Crystal; Space group; System; Theory; Remark; Result
anatase TiO2 (I41/amd) with H on 1.56% of the O sites (9.1×10²⁰ cm⁻³); -; periodic array of neutral dopants, at the undoped r2SCAN lattice, no spin-orbit coupling; TASK on r2SCAN geometries; not checked against measurements; M_rms·V_cell for dopant scattering of electrons (q = 0.66 Å⁻¹, states 0.12 eV from E_c) 10 eV Å³
baddeleyite (zirconium oxide); -; antimony substitutional on zirconium (SbZr), total magnetization (μB): 0 for q = +1, 1 for q = 0; HSE06; "one charge is never the lowest (negative U); the host also self-traps holes; such energies were too low in their lab check"; "vertical emission energy for recombination of a valence band hole with the defect in charge state 0 2.08 eV; E_abs for hole photoemission to the valence band from q = +1 (vertical) 4.96 eV"
bare wurtzite ZnO(10-10); -; "reaction ZnEt* → Zn* + Et* (further dissociation; following ZnEt2 → ZnEt* + Et*; the grafted Zn is bonded to one O of the surface), 1.34 nm² cell"; r2SCAN+rVV10; "not checked against measurements; a lower path may exist"; "activation energy barrier (E_a) 2.23 eV; reverse activation energy 0.10 eV"
C adatom on Ru(0001) precovered with 3.9 C atoms per nm²; -; 1.02 nm² of surface per periodic cell; rev-vdW-DF2; "this method missed its lab check on clean surfaces; the layer rearranges into a higher form than its reference, and a lower one may exist; the search may have missed a lower arrangement of the layer"; "ΔE_form (ref. CH4(g) and H2(g)) 1.95 eV; adsorption energy penalty vs. the clean surface (positive = weaker binding) 0.85 eV"
MeOH adsorbed on chlorinated α-Al2O3(0001), with 5.1 terminal Cl and 5.1 bridging OH per nm²; -; non-dissociative adsorption, θ = 0.73 nm⁻²; rev-vdW-DF2//r2SCAN+rVV10; not checked against measurements; adsorption energy E_ads (negative = exothermic) -0.91 eV
a shorted capacitor of tetragonal (P4mm) BaTiO3 (001) between Pt(001) electrodes; -; 17 cation planes thick, ending in TiO2, fcc Pt strained to fit the film, abrupt single-domain model, with Nb in place of all the outermost cations at its top interface, polarized toward the top interface, reached by spontaneous reversal from the opposite polarity, planes counted from the interface that the polarization points away from; r2SCAN+rVV10; not checked against measurements; "N(E_F) in cation plane 1 0.10 per eV per cation; N(E_F) in cation plane 2 0.0071 per eV per cation; N(E_F) in cation plane 3 0.0057 per eV per cation; N(E_F) in cation plane 4 0.00015 per eV per cation; N(E_F) in cation plane 5 0.00023 per eV per cation; N(E_F) in cation plane 6 3.5e-06 per eV per cation"
Rh(C2H4)2(acac) adsorbed on Rh(211) precovered with 1.7 acac per nm²; -; 1.78 nm² cell, acac: acetylacetonate; rev-vdW-DF2; "this method missed its lab check on clean surfaces; it binds differently on the clean surface"; adsorption energy penalty vs. the clean surface (positive = weaker binding) 1.38 eV
β-Ga2O3; C2/m; Li on Ga's site next to Sn on Ga's site, charge +1, spin 1, on the Ga site with 4 O at a mean 1.84 Å and the Ga site with 6 O at a mean 2.00 Å, about Cs symmetry, nucleus: Ga with 6 O at 1.93 to 2.07 Å, 2.01 Å from the atom with the most spin, mean of 2 alike; HSE06; -; "⁶⁹Ga quadrupole coupling constant 10.9 MHz; EFG asymmetry (V_xx − V_yy)/V_zz 0.89; net unpaired spin inside the atomic Voronoi polyhedron -0.006 electrons; net s-electron spin within the atom's projector augmented-wave sphere -0.004 electrons; atomic p spin population ρ_p (PAW sphere) -0.007 electrons"
Mo (molybdenum); Im-3m; cleavage through a sheet of interstitial N in the (100) plane, 1 N per 4 primitive in-plane unit cells (planar density 2.52 × 10¹⁴ cm⁻²), electrically neutral cell, fracture plane between layers initially 1.58 Å apart; r2SCAN; r2SCAN probably overstates the clean faces' magnetism; "energy per unit area to pull the two half-crystals rigidly apart by 0.25 Å 0.441 J/m²; energy per unit area to pull the two half-crystals rigidly apart by 0.45 Å 1.149 J/m²; energy per unit area to pull the two half-crystals rigidly apart by 0.57 Å 1.619 J/m²; energy per unit area to pull the two half-crystals rigidly apart by 0.65 Å 1.935 J/m²; energy per unit area to pull the two half-crystals rigidly apart by 0.9 Å 2.870 J/m²; energy per unit area to pull the two half-crystals rigidly apart by 1.4 Å 4.379 J/m²"
V_Al near the interface of coherently strained Al0.5Ga0.5N on GaN(0001); -; 4.1 Å from interface 1 toward the Al0.5Ga0.5N interior, Ga-face ((0001)) GaN abutting Al0.5Ga0.5N, 4 N neighbour shell; HSE06; "one site in one model; the defect moves or rebonds away from this site; not converged with the cell's size; this method missed its lab check"; "vertical trap level above E_V of GaN, charge state +4 → +3 0.79 eV; Franck-Condon shift in the final state of the +4 → +3 charge transition 0.73 eV; total mass-weighted displacement, +4/+3 1.9 amu^½ Å"
Ta4Pd3Te16; C2/m; r2SCAN structure, axes b < c < a; r2SCAN + spin-orbit coupling + Boltzmann transport with a constant mean free path; "not checked against measurements; without dispersion, so weakly bound layers or chains may lie too far apart"; "orbital contribution to the transverse MR ratio (3-axis avg., B·λ = 100 T·nm) 1.7 %; orbital contribution to the transverse MR ratio (3-axis avg., B·λ = 1000 T·nm) 57 %; orbital LMR at B × MFP = 100 T nm (mean of three axes) 1.2 %; orbital LMR at B × MFP = 1000 T nm (mean of three axes) 39 %"
surface step CoCl2* + H* → CoCl* + HCl* on the Si-terminated CoSi2(111) surface carrying 10.8 preadsorbed H per nm²; -; 1.12 nm² of surface per periodic cell; harmonic transition-state theory on optB88-vdW//rev-vdW-DF2; "the same calculation in rev-vdW-DF2 missed its lab check on clean surfaces' barriers; the layer rearranges into a higher form than its reference, and a lower one may exist; the barrier may be too low, as DFT didn't follow the whole path"; "log10 k_fwd (s⁻¹ per site, unit coverages) at 200 °C -1.5; log10 k_fwd (s⁻¹ per site, unit coverages) at 300 °C 1.1; log10 k_fwd (s⁻¹ per site, unit coverages) at 400 °C 3.0; log10 of the backward rate constant in site⁻¹ s⁻¹ at 300 °C and unit coverages 8.2"
silicon (100) surface in the 2×1 reconstruction with one chlorine atom bonded to each dimer atom; -; "C atom (in C6H18AlN3; bonded to 3 H and N; C-N 1.44 Å; one of 4 alike) of reacted Al(NMe2)3 (turned into C6H18AlClN3 (with Cl from the slab, on Si)), θ = 0.85 nm⁻²"; r2SCAN on r2SCAN+rVV10 geometries; other products may be lower; "C Bader charge (ground state) 0.45 e; Bader charge of C with the core hole (hole charge included) -0.75 e; number of electrons gained by the adsorbate on core-hole formation from Bader analysis, which overestimates the charge transfer 0.12; highest minus lowest initial-state C 1s core-level shift (CLS) among like atoms 0.21 eV"
fluorinated monoclinic HfO2(-111), with 18.3 F per nm²; -; "surface F atom (bonded to 3 Hf; 3.6 Å below the adsorbate-free surface's top heavy atom; one of 2 alike) beside intact adsorbed HfI4, coverage 0.76 per nm²"; r2SCAN on r2SCAN+rVV10 geometries; "the surface is metastable, as it has a lower form; at best metastable, as a reacted form is lower; a bond of the surface opens"; "F Bader charge (ground state) -0.78 e; Bader charge of F with the core hole (hole charge included) -0.06 e; highest minus lowest initial-state F 1s core-level shift (CLS) among like atoms 0.34 eV"
Q³ α-cristobalite SiO2(101) surface (4.9 SiOH nm⁻²); -; "band of the skeletal bend at CH bonded to two C and O (mixed with the rock of CH3 bonded to C; skeletal bend at Hf bonded to two Cl and three O; 2 modes per cell) at the reacting site after the step O-HfCl3* + iPrOH → O-HfCl2(OiPr)* + HCl (earlier: HfCl4 binds at O-H and loses Cl as HCl), cell covering 1.6 square nanometres"; rev-vdW-DF2; "not checked against measurements; the product may have lower forms"; surface-normal component of the infrared intensity per cell 13 km/mol
a bilayer of GaSe-type Ga2SSe (Se-Ga-Ga-S from the bottom) on HfS2 in AbC CaaC stacking; -; sites lettered from the bottom, anions in capitals, strained to a common lattice; rev-vdW-DF2; "not checked against measurements; sensitive to the choice of valence shells"; "energy relative to AbC AbbA stacking 67.45 meV per unit cell; perpendicular distance between facing atomic planes of neighbouring layers 3.649 Å"
antipolar orthorhombic (Pbca) HfO2 with N on 3.12% of the anion sites and H on 3.12% of the anion sites; -; stress-free, Hf32O60N2H2 cell; r2SCAN+rVV10; -; "mean Bader net atomic charge on hafnium 2.71 e; mean Bader net atomic charge on oxygen -1.37 e; mean Bader net atomic charge on nitrogen -1.73 e; mean Bader net atomic charge on hydrogen -0.65 e"
non-crystalline In–Ga–Zn oxide with [In]:[Ga]:[Zn] = 1:2:1; -; Ga atom (bonded to 4 O at 1.81 to 1.92 Å), pristine structure from quench run 5; r2SCAN; "such values missed their lab check; a learned potential made the glass"; "⁷¹Ga quadrupole coupling C_Q (eQV_zz/h) -12.1 MHz; electric-field-gradient (EFG) asymmetry η 0.87"
amorphous In-Ga-Zn oxide (In:Ga:Zn = 4:1:1); -; "O atom (bonded to 2 In, 1 Ga and 1 Zn; 2.81 Å from the defect) at interstitial H (charge -1; as H on metal; nearest metals Zn at 1.6 Å, In at 2.4 Å, Ga at 2.9 Å, In at 3.0 Å and In at 3.0 Å)"; r2SCAN; "such values missed their lab check; a learned potential made the glass; usually not the lowest form at this charge; the sign means little, as η is near 1"; "nuclear quadrupole coupling constant C_Q of ¹⁷O 2.72 MHz; electric-field-gradient (EFG) asymmetry η 0.94"
reaction SiFI3* → SiI3* + F* on Si-terminated ZrSi2(021) (axes c < a < b); -; -; RPBE//rev-vdW-DF2; not checked against measurements; reaction energy at infinite separation of the adsorbed species -0.58 eV
hydrogenated a-SiC containing 42 atom % H (Si40C44H60 supercell); -; reaction Si-CH3 + HBr → Si-Br + CH4 of one molecule with one Si-CH3 bond, at one 1.89 Å bond picked as typical, with the attacked Si bonded to 3 C and 1 Si, and the leaving C to 3 H and 1 Si at angles of 107°, 107° and 119° to the bond; PBE0-D3(BJ) on r2SCAN+rVV10 geometries; "the glass is a bond-switching model; the highest of 2 saddles"; calculated supercell bandgap at the Γ point in the transition state 3.89 eV
Ta4N5; I4/m; C trapped at a vacancy of Ta, C coordination: 1 N, host N off-site; r2SCAN+rVV10 on rescaled r2SCAN geometries; "not checked against measurements; a site further from the vacancy may bind it more"; "E_b of interstitial C to the vacancy (no ZPE, E_b > 0 for attraction) -0.03 eV; C–vacancy binding energy (relative to interstitial C, positive for attraction, with r2SCAN ZPE correction) -0.04 eV"
CdS (cadmium(II) sulfide); P6_3mc; wurtzite, uniaxial tension along [2-1-10], all other stress components relaxed; r2SCAN; -; "Cauchy stress at 20% tensile strain 6.03 GPa; Cauchy stress at 20.6% tensile strain 5.98 GPa; Cauchy stress at 21.2% tensile strain 5.64 GPa"
INT2 of the aqueous H2O2 oxidation of the Ge-Si bond in the Ge(OH)F2-SiH3 cluster model of SiGe; -; "3 further explicit waters, etchant at 1 mol/L, multistep oxidation; at this point: with the bond broken and nothing in its place"; ωB97M-V/SMD//B3LYP-D4; -; "IAO charge on the central Ge atom 1.01 e; IAO charge on the leaving Si 1.02 e"